Calculated properties

Compound	Space group	System	Method	Remark	Result
β-Si3N4(0001) with 6.0 NH2 and 6.0 NH per nm²	-	band of the twist of NH2 bonded to Hf and Si (mixed with the wag of NH2 bonded to Hf and Si; the higher in wavenumber of 2 such; one mode per cell) at the reacting site before the step N-H* + N-Hf(NH2)3* → (N)2Hf(NH2)2* + NH3 (earlier: HfCl4 binds at N-H and loses Cl as HCl, then NH3 replaces the grafted group's Cl with NH2, releasing HCl (three times)), 1.5 nm² cell	rev-vdW-DF2	such values missed their lab check in r2SCAN+rVV10	harmonic wavenumber 1011 cm-1
4H-SiC	P63mc	vanadium (V, which isn't a vacancy) on Si's site next to interstitial C, 4H polytype, charge +3, Cs symmetry, local vibrational mode: the 2nd highest of 4	r2SCAN meta-GGA	may lie within the host's longitudinal optical band	harmonic wavenumber 980 cm-1; harmonic frequency with ¹³C substituted for ¹²C at the defect C atom 976 cm-1
Si(110) with adsorbed H covering the rest of the surface	-	band of the Si-H stretch of SiH bonded to three Si (4 modes per cell) at the reacting site after the step BCl3(g) → BCl2* + Cl* (at two bonded surface atoms (bare Si and bare Si)), 1.3 nm² cell	DFT (PBEsol)	the product may have lower forms	intensity-weighted mean harmonic frequency 2107 cm-1
amorphous SiO2 with 4.1 OH per nm²	-	band of the rock of CH3 bonded to N (mixed with the rock of CH3 bonded to C; the lower in wavenumber of 2 such; 3 modes per cell) at the reacting site before the step O-H* + (O)2Hf(NEtMe)2* → (O)3Hf(NEtMe)* + HNEtMe (earlier: Hf(NEtMe)4 binds at O-H and loses NEtMe as HNEtMe, then the grafted group loses NEtMe as HNEtMe to another O-H), 1.5 nm² cell	rev-vdW-DF2	such values missed their lab check in r2SCAN+rVV10; one small patch, and a learned potential made the glass	intensity-weighted mean harmonic frequency 1078 cm-1
amorphous InGaZnO4 with 6.9 OH per nm²	-	band of the Ga-O stretch of O bonded to Ga and W (mixed with the W-O stretch of O bonded to Ga and W; one mode per cell) at the reacting site after the step O-H* + O-WF5* → (O)2WF4* + HF (earlier: WF6 binds at O-H and loses F as HF), 1.2 nm² cell	rev-vdW-DF2	such values missed their lab check in r2SCAN+rVV10; one small patch, and a learned potential made the glass; the product may have lower forms	harmonic wavenumber 476 cm-1
AlN(10-10), with one OH on each top Al and one H on each top N	-	band of the symmetric N-C stretch of CH3 bonded to N (mixed with the rock of CH3 bonded to N; 3 modes per cell) at the reacting site after the step O-H* + Hf(NMe2)4 → O-Hf(NMe2)3* + HNMe2, 0.9 nm² cell	DFT (PBEsol)	the product may have lower forms	intensity-weighted mean harmonic frequency 965 cm-1
wurtzite GaN	P63mc	B on Ga's site next to interstitial F, charge -1, C3v symmetry, local vibrational mode: the 3rd highest of 7, mostly of atoms other than the defect's F and B, 2-fold degenerate	r2SCAN meta-GGA	-	harmonic wavenumber 794 cm-1; harmonic vibrational wavenumber (fewer displacements, as in the comparison of functionals) 796 cm-1
Ir(111), with a quarter layer of O in fcc hollows (2×2)	-	band of the C-C stretch of CH bonded to two C and Ir (mixed with the bend of CH bonded to two C and Ir; the higher in wavenumber of 2 such; one mode per cell) at the reacting site after the step RuCp2 → Ru(C5H5)* + C5H5*, 1.0 nm² cell	DFT (PBEsol)	such values missed their lab check in r2SCAN+rVV10; the product may have lower forms	harmonic wavenumber 1370 cm-1
zinc blende SiGe	F-43m	F–P defect pair (F_i–P_Ge), an ordered alloy, charge 0, C3v symmetry, local vibrational mode: the 3rd highest of 5, mostly of atoms other than the defect's F and P, 2-fold degenerate	r2SCAN meta-GGA	-	harmonic wavenumber 421 cm-1; harmonic frequency calculated in the 64-atom host supercell with one k-point 424 cm-1
hydroxylated (-111) surface of monoclinic HfO2 with 2.3 terminal OH/nm² and 2.3 bridging OH/nm²	-	band of the C-C stretch of CH bonded to two C and Ru (mixed with the bend of CH bonded to two C and Ru; the higher in wavenumber of 2 such; 2 modes per cell) at the reacting site after the step O-H* + RuCp2 → O-Ru(C5H5)* + CpH, 1.3 nm² cell	rev-vdW-DF2	such values missed their lab check in r2SCAN+rVV10; the product may have lower forms	intensity-weighted mean harmonic frequency 1343 cm-1
2H-MoS2	P63/mmc	P on S's site next to a vacancy of Mo, 2H polytype, at the measured lattice, charge -3, C1 but nearly Cs symmetry, local vibrational mode: the 2nd highest of 2, in a phonon gap	DFT (PBEsol)	its lab check passed, but had no case like this; the structure may be metastable in r2SCAN	harmonic wavenumber 258 cm-1
hydroxylated α-Al2O3(0001) (15.3 bridging OH/nm²)	-	band of the bend of CH bonded to two C and Ru (mixed with the C-C stretch of CH bonded to two C and Ru; the 2nd highest in wavenumber of 5 such; 2 modes per cell) at the reacting site after the step O-H* + Ru(EtCp)2 → O-Ru(EtCp)* + EtCpH, 1.4 nm² cell	rev-vdW-DF2	such values missed their lab check in r2SCAN+rVV10; the product may have lower forms	intensity-weighted mean harmonic frequency 1185 cm-1
cubic GaP	-	Si–N defect pair (Si_Ga–N_P), charge -1, Cs symmetry, local vibrational mode: the 2nd highest of 8	RPBE at r2SCAN's lattice	-	harmonic frequency calculated in the 64-atom host supercell with one k-point 560 cm-1
clean Ru(0001)	-	band of the antisymmetric C-H stretch of CH3 bonded to N (2 modes per cell) at the reacting site after the step NMe2* → MeN=CH2* + H* (earlier: NMe2 is adsorbed alone), 1.0 nm² cell	r2SCAN+rVV10	such values missed their lab check in r2SCAN+rVV10; the product may have lower forms	intensity-weighted mean harmonic frequency 3016 cm-1; Morse-estimated fundamental ν_01 2883 cm-1; harmonic vibrational frequency upon H-to-D isotopic substitution 2231 cm-1
hexagonal La2O3(0001) hydroxylated to 10.0 OH groups per nm²	-	band of the O-H stretch of weakly hydrogen-bonded OH bonded to three La (one mode per cell) at the reacting site after the step O-H* + O-HfCl3* → (O)2HfCl2* + HCl (earlier: HfCl4 binds at O-H and loses Cl as HCl), 1.2 nm² cell	r2SCAN+rVV10	such values missed their lab check in r2SCAN+rVV10; one of several forms of this termination; the product may have lower forms	harmonic wavenumber 3780 cm-1; harmonic vibrational frequency upon H-to-D isotopic substitution 2751 cm-1
monoclinic ZrO2	P21/c	Mg on Zr's site next to N on O's site, charge +2, at a 3-fold site of O, C1 symmetry, local vibrational mode: the highest of 2, mainly a stretch of O-N	r2SCAN meta-GGA	its lab check passed, but had no case like this	harmonic wavenumber 1179 cm-1; harmonic vibrational frequency with the defect's ¹⁴N replaced by ¹⁵N 1159 cm-1; harmonic wavenumber after ¹⁶O → ¹⁸O isotopic substitution of one oxygen atom 1.31 Å from the defect's nitrogen 1154 cm-1
monoclinic Ga2O3	-	O–Si defect pair (O_i–Si_Ga), charge +1, at a 4-fold site of Ga and a 3-fold site of O, Cs symmetry, local vibrational mode: the 2nd highest of 5	RPBE at r2SCAN's lattice	its lab check passed, but had no case like this	harmonic wavenumber 929 cm-1
Ge(110) with adsorbed H covering the rest of the surface	-	gain peak (mostly the antisymmetric B-H stretch of BH2 bonded to two Ge) in the infrared difference spectrum (after less before, reacting groups only, field normal to the surface, 20 cm-1 line width) of the step B2H6(g) → BH3* + BH3(g) (at two bonded surface atoms (bare Ge and bare Ge)), 1.4 nm² cell	r2SCAN+rVV10	the product may have lower forms	harmonic wavenumber 2653 cm-1
B1 MgO	-	N–N defect pair (N_O–N_O), charge +2, D2h symmetry, local vibrational mode: the 2nd highest of 2	PBEsol at r2SCAN's lattice	its lab check passed, but had no case like this	harmonic wavenumber 734 cm-1
bare In2O3(111) (bixbyite, Ia-3)	-	band of the In-O stretch of O bonded to Hf and three In (mixed with the In-O stretch of O bonded to Hf and two In; symmetric Hf-Cl stretch of Cl bonded to Hf; one mode per cell) at the reacting site after the step HfCl4 → HfCl3* + Cl*, 1.8 nm² cell	DFT (PBEsol)	such values missed their lab check in r2SCAN+rVV10; the product may have lower forms; less sure, as it couples to atoms that were held	harmonic wavenumber 361 cm-1